Q: What does HSE06 hybrid DFT give for HfPt in #11?
A: The formation energy is -1.28 eV/atom.
When HfPt (phase not stated) is measured, the formation enthalpy is -1.175 eV/atom (crystal structure not reported).